Calculations on Pt5InPb [P4/mmm, no. 123] with DFT-PBEsol yield a formation energy from the elements of -0.19 eV per atom. Calculations on Au2In [P63/mmc, no. 194] with LAK (remark: doubtful: it includes the strain energy of another functional's geometry) yield a formation energy from the elements of -0.09 eV per atom.